Computed values

MoB4 (Immm) by PBEsol => density of states within about 0.4 eV of the Fermi level 0.098 states/eV per atom
Sn2Si4C5Ge (P3m1, trigonal) by r2SCAN => density of states within about 0.4 eV of the Fermi level 0.115 states/eV per atom
omega-Ti, substitutional Hf (11-fold site), Hf doping level: 11.1% by PBEsol => density of states within about 0.4 eV of the Fermi level 1.146 states/eV per atom
Co2PtNiAl4 (Amm2) by vdW-DF-C09 (remark: doubtful: it relaxed to a cell whose proportions differ from the given one's by over 8%) => density of states within about 0.4 eV of the Fermi level 0.553 states/eV per atom, spin polarisation near the Fermi level 0.35 %, largest spin moment on one atom 0.139 μB